| crystal | case | theory | remark | result |
|---|---|---|---|---|
| the reaction CH3CHCH3* → CH3CHCH2* + H* on Al-terminated Al3Ti(110) | - | harmonic transition-state theory on RPBE//rev-vdW-DF2 | - | log10(kf/s⁻¹) at 200 °C -0.5; log10(kf/s⁻¹) at 300 °C 1.9; log10(kf/s⁻¹) at 400 °C 3.5; log10 of the reverse rate constant in s⁻¹ at 300 °C, per site at unit coverages 9.1 |
| step from cyclo[C(CHCH3)CHCH(O)CHCH]* and O* (initial state) to cyclo[C(CCH3)CHCH(O)CHCH]* and OH* (final state) on the Ru(10-11) facet | - | harmonic transition-state theory on rev-vdW-DF2 | this method missed its lab check on barriers; a lower path, on which other bonds change too, may exist | log10 k_fwd (s⁻¹ per site, unit coverages) at 200 °C -0.6; log10 k_fwd (s⁻¹ per site, unit coverages) at 300 °C 1.8; log10 k_fwd (s⁻¹ per site, unit coverages) at 400 °C 3.5; log10 of the reverse rate constant in s⁻¹ at 300 °C, per site at unit coverages 4.3 |
| the reaction Al(CH3)2Cl2* → Al(CH3)Cl2* + CH3* on Al-terminated γ-TiAl(110) | - | harmonic transition-state theory on RPBE//rev-vdW-DF2 | no saddle was found on the path | log10(kf/s⁻¹) at 200 °C 2.4; log10(kf/s⁻¹) at 300 °C 4.0; log10(kf/s⁻¹) at 400 °C 5.2; log10 of the reverse rate constant in s⁻¹ at 300 °C, per site at unit coverages 3.0 |
| *RhH(PF3)2 + *H → *Rh(PF3)2 + *H2 on the mixed Al/Rh-terminated RhAl(110) surface | - | harmonic transition-state theory on RPBE//rev-vdW-DF2 | a much lower path may exist; only an estimate, as no saddle converged | log10 k_fwd (s⁻¹ per site, unit coverages) at 200 °C -5.5; log10 k_fwd (s⁻¹ per site, unit coverages) at 300 °C -2.4; log10 k_fwd (s⁻¹ per site, unit coverages) at 400 °C -0.2; log10 of the reverse rate constant in s⁻¹ at 300 °C, per site at unit coverages -0.7 |
| the reaction CHCHC* → CHC* + CH* on Rh(111) precovered with 7.9 O per nm² | 1.01 nm² cell | harmonic transition-state theory on rev-vdW-DF2 | this method missed its lab check on clean surfaces' barriers; the layer rearranges into a higher form than its reference, and a lower one may exist; the search may have missed a lower arrangement of the layer | log10(kf/s⁻¹) at 200 °C -1.5; log10(kf/s⁻¹) at 300 °C 1.1; log10(kf/s⁻¹) at 400 °C 3.0; log10 of the reverse rate constant in s⁻¹ at 300 °C, per site at unit coverages 4.0 |
| reaction Ni(dmap)2* + H* → Ni(dmap)* + Hdmap* on Ni-terminated δ-Ni2Si(100) (axes b < a < c) | Hdmap: 1-dimethylamino-2-propanol, dmap: 1-dimethylamino-2-propoxide | harmonic transition-state theory on rev-vdW-DF2 | this method missed its lab check on barriers; a lower path, on which other bonds change too, may exist; only an estimate, as no saddle converged | log10 k_fwd (s⁻¹ per site, unit coverages) at 200 °C 2.0; log10 k_fwd (s⁻¹ per site, unit coverages) at 300 °C 4.1; log10 k_fwd (s⁻¹ per site, unit coverages) at 400 °C 5.5; log10 of the reverse rate constant in s⁻¹ at 300 °C, per site at unit coverages -7.2 |
| reaction Mo((CH3)3CN)2(N(CH3)2)2* + H* → Mo((CH3)3CN)2(N(CH3)2)* + HN(CH3)2* on Mo(111) | - | harmonic transition-state theory on r²SCAN+rVV10//rev-vdW-DF2 | the same calculation in rev-vdW-DF2 missed its lab check on barriers; only an estimate, as no saddle converged | log10 k_fwd (s⁻¹ per site, unit coverages) at 200 °C 13.0; log10 k_fwd (s⁻¹ per site, unit coverages) at 300 °C 13.1; log10 k_fwd (s⁻¹ per site, unit coverages) at 400 °C 13.1; log10 of the reverse rate constant in s⁻¹ at 300 °C, per site at unit coverages 3.6 |
| reaction OH* → H* + O* on Mo/N-terminated β-Mo2N(001) | - | harmonic transition-state theory on RPBE//rev-vdW-DF2 | - | log10(kf/s⁻¹) at 200 °C 5.9; log10(kf/s⁻¹) at 300 °C 7.2; log10(kf/s⁻¹) at 400 °C 8.1; log10 of the reverse rate constant in s⁻¹ at 300 °C, per site at unit coverages 3.8 |